First-principles data

## ordered AlSe0.75S0.25 (R3m)
PBE+D3(BJ) results
hole mass (harmonic mean over directions): 0.460 m_e

## ordered CdS0.75Te0.25 (R-3m)
PBEsol results
formation energy: -0.46 eV/atom